Compound; Symmetry; Case; Theory; Remark; Result
WTi2O6; C222; Sc-for-W substitution (Sc_W), 1 in every 4 substituted; PBEsol; -; "average DOS within approximately ±0.4 eV of the Fermi level 0.360 states/eV per atom; DOS spin polarization near E_F 16.98 %; total magnetic moment per cell 4.128 Bohr magnetons; maximum atom-resolved spin moment 0.359 Bohr magnetons"
Mn3CdGe2; P6/mmm; -; HSE06; -; "average DOS within approximately ±0.4 eV of the Fermi level 0.436 states/eV per atom; DOS spin polarization near E_F -25.23 %; Voigt–Reuss–Hill shear modulus 37.26 GPa; Young's modulus E in the Hill approximation 91.25 GPa; c11 100.0 GPa; c12 17.70 GPa"
HfPdSi; P31m; neutral Si vacancy (next to 3 Hf and 6 Pd), 27-atom cell; WC; doubtful: the average over energy may be far from the value at the Fermi level itself, and can even change the other way; average DOS within approximately ±0.4 eV of the Fermi level 0.414 states/eV per atom
La2CoGe2; C2/m; -; BEEF-vdW; -; average DOS within approximately ±0.4 eV of the Fermi level 0.845 states/eV per atom
TaPt2; Pnma; -; r²SCAN; -; average DOS within approximately ±0.4 eV of the Fermi level 0.519 states/eV per atom
TiSn2PtS8; P2/m; neutral antisite S on the Sn sublattice (S_Sn) (site 1 of 2), periodic cell with 24 atoms; r²SCAN; -; average DOS within approximately ±0.4 eV of the Fermi level 0.157 states/eV per atom
ZrP; R3m; neutral P-site vacancy (V_P) (site 2 of 2), periodic cell with 28 atoms; LDA; -; average DOS within approximately ±0.4 eV of the Fermi level 0.401 states/eV per atom
TaSn4Se10; P-3m1; neutral Se-site vacancy (V_Se) (site 4 of 5), periodic cell with 45 atoms; optB88-vdW; doubtful: the cells may differ in a second way, such as a distortion that only some of them made, so their differences needn't come from the stated change; average DOS within approximately ±0.4 eV of the Fermi level 0.166 states/eV per atom